Simulation summary

Task: estimate the unimolecular rate theory on CCSD(T)//PBE0-D3(BJ) result for gaseous OCHNCO (10 Pa in 100 Pa of N2) (remark: the same calculation in ωB97M-V missed its lab check on main-group rates; faster routes may be missing).
Answer: log10 of the total one-step unimolecular decomposition rate in s⁻¹ (100 °C) -18.0, log10 of the total one-step unimolecular decomposition rate in s⁻¹ (200 °C) -11.3, log10 of the total one-step unimolecular decomposition rate in s⁻¹ (300 °C) -7.0, log10 of the total one-step unimolecular decomposition rate in s⁻¹ (400 °C) -4.0 and temperature at which the total one-step unimolecular decomposition rate reaches 0.01 s⁻¹ 495 °C